YAu4In (F-43m) / LDA (remark: doubtful) / volume per atom 19 Å³/atom
W₃Au (Fm-3m) / AM05 (remark: doubtful: the cell and its end members may not have kept one structure) / alloy formation energy referenced to the Im-3m phases of gold and tungsten 553.1 meV atom⁻¹
Tl₃NbSe₄ (I-43m), Mo(Nb) center, on 1 of 4 sublattice sites / PBE / total magnetic moment per cell 0.997 μ_B / largest atomic spin magnetic moment 0.680 μ_B
yttrium hexaboride (Pm-3m), Zr(Y) center, on 1 of 4 sublattice sites / r²SCAN / a 4.092 Å / mean dopant-site bond length (CN = 24) 3.064 Å / ΔV/V (per-atom volumes) 0.121 %
fcc gold, (001) face, 14.6 Å thick / PBE / E_vac − E_F 5.1 eV [observed: work function = 5.47 eV (fcc, single crystal, (001) face)]
BiSbTe3 (Cm), sheet, 1 layer / r2SCAN+D4 / electron band mass 0.11 m_e
tungsten phosphide (I4₁md), (100) face, 4.8 Å thick / r²SCAN / density of states within about 0.2 eV of the Fermi energy 0.454 states/eV per atom
MgZnO₂ (P3m1), (11-20) face, 8.2 Å thick / PBE / IP 5.6 eV
dinickel boride (I4/mcm) / PBEsol (remark: doubtful: it includes the strain energy of another functional's geometry) / enthalpy of formation -0.3 eV per atom [observed: formation enthalpy = -63.8 kJ/mol (tetragonal, 298 K)]
Ge₃Si₃N₈ (R-3m), Sb(Si) center (6-fold site), on 1 of 6 sublattice sites / PBEsol / calculated widest band gap in the vicinity of the Fermi level 1.578 eV / calculated energy gap between occupied and unoccupied states 0.000 eV
TaMoN2 (P-3m1), (10-10) surface, 10.0 Å film / PBE / density of states within about 0.2 eV of the Fermi energy 0.417 states/eV per atom
Cr₃Te₄ (C2/m), (110) face, 7.5 Å thick / SevenNet-0 (machine-learned potential) / specific surface energy 0.5 J m⁻²